Computed values

| Formula | Symmetry | System | Method | Remark | Electron affinity [eV] | experiment |
|---|---|---|---|---|---|---|
| germanium selenide | - | Al$_{Ge}$ in a sheet, dopant: Al, 3.7% | r2SCAN+rVV10 | doubtful | 3.48 | - |
| CaSn2S5 | Pmmn | sheet, 3 layers | HSE06+D3(BJ) | - | 4.73 | - |
| hafnia | Pmn2$_{1}$ | (010) surface plane, thickness t = 10.2 Å | HSE06 | - | 3.57 | HfO2 (phase not stated): electron affinity 2.7 eV |
| BaCu2Se2 | Pnma | (010) surface, 8.3 Å film | HSE06 | - | 2.51 | - |
| KLaSSe | R3m | (11$\bar{2}$0) surface plane, thickness t = 4.3 Å | r2SCAN | - | 1.70 | - |
| calcium magnesium oxide | - | thin film exposing the (010) face, thickness ~9 Å, Cd replacing the outermost Mg atoms | HSE06 | - | 1.35 | - |
| SnZnS$_{2}$ | Cm | 2D sheet, 2 ML | LDA | doubtful | 4.46 | - |
| Al$_{6}$Te$_{5}$Se | - | 2D sheet | HSE06@PBE | doubtful | 2.99 | - |
| Cs$_{2}$PoI$_{6}$ | Fm$\bar{3}$m | (111) surface plane, thickness t = 6.8 Å | HSE06 | - | 3.69 | - |
| RbGdTe$_{4}$ | P4/nbm | (100) surface plane, thickness t = 10.1 Å | HSE06 | - | 3.48 | - |
| LiLa$_{2}$TaO$_{6}$ | R$\bar{3}$ | (11$\bar{2}$0) surface plane, thickness t = 5.7 Å | r2SCAN | - | 1.88 | - |
| RbNaS | P4/nmm | (100) surface, 11.6 Å film | sX-LDA | - | 1.92 | - |